A Zn atom (bonded to 4 O; 3.50 Å from the defect) at an O vacancy (charge +2; the missing O was bonded to 3 In and 1 Zn; nearest metals In at 2.1 Å, Zn at 2.2 Å, In at 2.4 Å, In at 2.9 Å and Ga at 3.0 Å) in amorphous-phase InGaZnO4 was studied in DFT-r2SCAN (remark: not checked against measurements; a learned potential made the glass; without the cell's charged background, about 0.2 eV higher per unit of positive charge; with the core hole its sign may differ), where its initial-state Zn 1s binding-energy shift (relative to its element's mean in the defect-free film) equals 0.54 eV and its initial-state Zn 1s binding-energy shift (relative to the same atom without the defect) equals 0.14 eV.